Simulation summary

Compound; Symmetry; System; Theory; Remark; Result
Y₄SnC₂Bi; P-6m2, #187; neutral missing Y atom (site 2 of 2), 32-atom cell; r²SCAN; doubtful; mean density of states in a window of roughly ±0.4 eV centred on E_F 0.414 states/eV per atom
Cu3Si; Pmmn; Ag substituting for Cu (site 1 of 2), 1 in 24; vdW-DF2; -; mean density of states in a window of roughly ±0.4 eV centred on E_F 0.260 states/eV per atom
WPd₆Zn; P4/mmm, #123; neutral missing Pd atom (next to 8 Pd, 2 W and 2 Zn), 32-atom cell; BLYP; -; mean density of states in a window of roughly ±0.4 eV centred on E_F 0.523 states/eV per atom
TiTe (titanium monotelluride); P-6m2, #187; -; r²SCAN; -; mean density of states in a window of roughly ±0.4 eV centred on E_F 0.509 states/eV per atom
La₄Ga₃Sn; Pmm2, #25; neutral missing La atom (next to 5 Ga and 2 Sn), 32-atom cell; HSE; -; mean density of states in a window of roughly ±0.4 eV centred on E_F 0.677 states/eV per atom
Pd₂NiZn; P4/mmm, #123; neutral missing Ni atom, 32-atom cell; EV93; -; "mean density of states in a window of roughly ±0.4 eV centred on E_F 0.883 states/eV per atom; spin polarisation in the vicinity of the Fermi level -46.46 %; total spin magnetic moment of the cell 4.65 μB; maximum local spin moment 0.702 μB"
NbAgIn₂; P4/mmm, #123; neutral missing In atom, 32-atom cell; r²SCAN; -; mean density of states in a window of roughly ±0.4 eV centred on E_F 0.360 states/eV per atom
V₄AuSiC₂; P-6m2, #187; neutral C on the Si site, 32-atom cell; r2SCAN+SOC; -; mean density of states in a window of roughly ±0.4 eV centred on E_F 0.647 states/eV per atom
GaAl₂N₂As; P3m1, #156; Cd incorporated on the Al sublattice (site 3 of 4), 1 in 16; rMS-RPBEl; -; mean density of states in a window of roughly ±0.4 eV centred on E_F 0.076 states/eV per atom
Ca3LaTi4O12; Pm; Hf substituting for Ti (site 2 of 2), 1 in 8; GGA-PBEsol; -; mean density of states in a window of roughly ±0.4 eV centred on E_F 0.222 states/eV per atom
FeCo5Al6; Cmmm; -; r2SCAN+rVV10; -; mean density of states in a window of roughly ±0.4 eV centred on E_F 0.274 states/eV per atom
Pt9Zn2Sn; P4/mmm; -; DFT-LDA; -; mean density of states in a window of roughly ±0.4 eV centred on E_F 0.713 states/eV per atom